an isolated pair of neutral Be and Nb atoms, lowest electronic state found, spin-unrestricted / scalar-relativistic MP2 (remark: unlike r2SCAN's) / net number of unpaired spins (0.4 Å apart) 1
isolated system of one neutral scandium atom and one neutral zirconium atom, lowest electronic state found, spin-unrestricted / scalar-relativistic MP2 (remark: unlike r2SCAN's) / net number of unpaired spins (2.2 Å apart) 5
isolated system of one neutral technetium atom and one neutral tellurium atom, lowest electronic state found, spin-unrestricted / scalar-relativistic MP2 (remark: unlike r2SCAN's) / net number of unpaired spins (1.2 Å apart) 1 / net number of unpaired spins (1.8 Å apart) 1
an isolated pair of neutral Ar and W atoms, lowest electronic state found, spin-unrestricted / scalar-relativistic Hartree-Fock (remark: unlike r2SCAN's) / net number of unpaired spins (1.1 Å apart) 4 / net number of unpaired spins (1.2 Å apart) 4 / net number of unpaired spins (1.8 Å apart) 6 / net number of unpaired spins (2 Å apart) 6
isolated system of one neutral manganese atom and one neutral cobalt atom, lowest electronic state found, spin-unrestricted / scalar-relativistic ωB97M-V (remark: unlike r2SCAN's) / net number of unpaired spins (0.25 Å apart) 2
isolated system of one neutral sodium atom and one neutral lead atom, lowest electronic state found, spin-unrestricted / scalar-relativistic ωB97M-V (remark: unlike r2SCAN's) / net number of unpaired spins (1.1 Å apart) 1
isolated system of one neutral cadmium atom and one neutral iodine atom, lowest electronic state found, spin-unrestricted / scalar-relativistic r²SCAN / net number of unpaired spins (0.8 Å apart) 3 / net number of unpaired spins (0.9 Å apart) 1 / net number of unpaired spins (1 Å apart) 1 / net number of unpaired spins (1.1 Å apart) 1 / net number of unpaired spins (1.2 Å apart) 1 / net number of unpaired spins (1.3 Å apart) 1
isolated system of one neutral phosphorus atom and one neutral cobalt atom, lowest electronic state found, spin-unrestricted / scalar-relativistic r²SCAN / net number of unpaired spins (0.5 Å apart) 0.00 / net number of unpaired spins (0.6 Å apart) 0.00 / net number of unpaired spins (0.7 Å apart) 2 / net number of unpaired spins (0.8 Å apart) 2 / net number of unpaired spins (0.9 Å apart) 2 / net number of unpaired spins (1 Å apart) 2
an isolated pair of neutral C and Hf atoms, lowest electronic state found, spin-unrestricted / scalar-relativistic LDA (remark: unlike r2SCAN's) / net number of unpaired spins (0.25 Å apart) 2 / net number of unpaired spins (0.3 Å apart) 2 / net number of unpaired spins (0.35 Å apart) 2 / net number of unpaired spins (0.6 Å apart) 2 / net number of unpaired spins (1.1 Å apart) 0.00 / net number of unpaired spins (1.3 Å apart) 0.00
isolated system of one neutral vanadium atom and one neutral tungsten atom, lowest electronic state found, spin-unrestricted / scalar-relativistic r²SCAN / net number of unpaired spins (0.7 Å apart) 1 / net number of unpaired spins (0.8 Å apart) 1 / net number of unpaired spins (0.9 Å apart) 1 / net number of unpaired spins (1 Å apart) 1 / net number of unpaired spins (1.1 Å apart) 1 / net number of unpaired spins (1.2 Å apart) 1
isolated system of one neutral neon atom and one neutral palladium atom, lowest electronic state found, spin-unrestricted / scalar-relativistic r²SCAN / net number of unpaired spins (1.2 Å apart) 0.00 / net number of unpaired spins (1.3 Å apart) 0.00 / net number of unpaired spins (1.4 Å apart) 0.00 / net number of unpaired spins (1.5 Å apart) 0.00 / net number of unpaired spins (1.6 Å apart) 0.00 / net number of unpaired spins (1.8 Å apart) 0.00
isolated system of one neutral phosphorus atom and one neutral zirconium atom, lowest electronic state found, spin-unrestricted / scalar-relativistic r²SCAN (remark: spin-contaminated, so the true ground state's may differ) / net number of unpaired spins (1.6 Å apart) 1
isolated system of one neutral aluminum atom and one neutral chlorine atom, lowest electronic state found, spin-unrestricted / scalar-relativistic PBE0 (remark: unlike r2SCAN's) / net number of unpaired spins (0.6 Å apart) 0.00
isolated system of one neutral chlorine atom and one neutral tantalum atom, lowest electronic state found, spin-unrestricted / scalar-relativistic r²SCAN (remark: spin-contaminated, so the true ground state's may differ) / net number of unpaired spins (1.2 Å apart) 0.00 / net number of unpaired spins (1.3 Å apart) 0.00 / net number of unpaired spins (1.4 Å apart) 0.00 / net number of unpaired spins (1.5 Å apart) 0.00 / net number of unpaired spins (1.6 Å apart) 0.00 / net number of unpaired spins (1.8 Å apart) 0.00
isolated system of one neutral rubidium atom and one neutral mercury atom, lowest electronic state found, spin-unrestricted / scalar-relativistic r²SCAN / net number of unpaired spins (0.35 Å apart) 3 / net number of unpaired spins (0.4 Å apart) 5 / net number of unpaired spins (0.45 Å apart) 3 / net number of unpaired spins (0.5 Å apart) 3 / net number of unpaired spins (0.6 Å apart) 3 / net number of unpaired spins (0.7 Å apart) 3
isolated system of one neutral silicon atom and one neutral copper atom, lowest electronic state found, spin-unrestricted / scalar-relativistic LDA (remark: unlike r2SCAN's) / net number of unpaired spins (0.7 Å apart) 1 / net number of unpaired spins (1.4 Å apart) 1
isolated system of one neutral nitrogen atom and one neutral antimony atom, lowest electronic state found, spin-unrestricted / scalar-relativistic r²SCAN / net number of unpaired spins (0.15 Å apart) 2 / net number of unpaired spins (0.2 Å apart) 2 / net number of unpaired spins (0.25 Å apart) 2 / net number of unpaired spins (0.3 Å apart) 2 / net number of unpaired spins (0.35 Å apart) 2 / net number of unpaired spins (0.4 Å apart) 2
an isolated pair of neutral Cl and Hf atoms, lowest electronic state found, spin-unrestricted / scalar-relativistic ωB97M-V (remark: unlike r2SCAN's) / net number of unpaired spins (1.2 Å apart) 1
isolated system of one neutral lutetium atom and one neutral platinum atom, lowest electronic state found, spin-unrestricted / scalar-relativistic r²SCAN / net number of unpaired spins (1.1 Å apart) 1 / net number of unpaired spins (1.2 Å apart) 1 / net number of unpaired spins (1.3 Å apart) 1 / net number of unpaired spins (1.4 Å apart) 1 / net number of unpaired spins (1.5 Å apart) 1 / net number of unpaired spins (1.6 Å apart) 1
isolated system of one neutral chromium atom and one neutral platinum atom, lowest electronic state found, spin-unrestricted / scalar-relativistic r²SCAN / net number of unpaired spins (0.3 Å apart) 2 / net number of unpaired spins (0.35 Å apart) 2 / net number of unpaired spins (0.4 Å apart) 2 / net number of unpaired spins (0.45 Å apart) 2 / net number of unpaired spins (0.5 Å apart) 2 / net number of unpaired spins (0.6 Å apart) 4
an isolated pair of neutral Li and Tl atoms, lowest electronic state found, spin-unrestricted / scalar-relativistic r²SCAN / net number of unpaired spins (0.125 Å apart) 2 / net number of unpaired spins (0.15 Å apart) 2 / net number of unpaired spins (0.2 Å apart) 2 / net number of unpaired spins (0.25 Å apart) 2 / net number of unpaired spins (0.3 Å apart) 2 / net number of unpaired spins (0.35 Å apart) 2
isolated system of one neutral boron atom and one neutral bismuth atom, lowest electronic state found, spin-unrestricted / scalar-relativistic r²SCAN (remark: spin-contaminated, so the true ground state's may differ) / net number of unpaired spins (0.2 Å apart) 0.00
isolated system of one neutral argon atom and one neutral vanadium atom, lowest electronic state found, spin-unrestricted / scalar-relativistic r²SCAN / net number of unpaired spins (1.8 Å apart) 5 / net number of unpaired spins (2 Å apart) 5 / net number of unpaired spins (2.2 Å apart) 5 / net number of unpaired spins (2.4 Å apart) 5 / net number of unpaired spins (2.6 Å apart) 5 / net number of unpaired spins (2.8 Å apart) 5
isolated system of one neutral argon atom and one neutral gallium atom, lowest electronic state found, spin-unrestricted / scalar-relativistic r²SCAN / net number of unpaired spins (1.1 Å apart) 1 / net number of unpaired spins (1.2 Å apart) 1 / net number of unpaired spins (1.3 Å apart) 1 / net number of unpaired spins (1.4 Å apart) 1 / net number of unpaired spins (1.5 Å apart) 1 / net number of unpaired spins (1.6 Å apart) 1